* melt-quenched amorphous InGaZnO4 (quench rate 3 K/ps), O atom (bonded to 1 In, 1 Ga and 2 Zn; 3.02 Å from the defect) at an O vacancy holding one H (charge -1; as H on metal; the missing O was bonded to 1 In and 2 Ga; nearest metals Ga at 1.6 Å, In at 1.6 Å, Ga at 2.2 Å, In at 3.1 Å and Ga at 3.6 Å): LAK on r2SCAN geometries (remark: such values missed their lab check; a learned potential made the glass; metals trap two of the electrons, and in HSE06 such forms are almost never as stable as charge +1) quadrupole coupling C_Q of ¹⁷O 3.32 MHz